DFT results

According to DFT-PBEsol, Ta at the Σ9 (114)[1-10] symmetric tilt boundary in body-centred cubic Mo (areal solute density 1.19 atoms/nm²) (remark: the same calculation in r2SCAN missed its lab check) has a segregation energy at the most stable site, relative to the most stable site in bulk Mo (negative = bound) of -0.41 eV.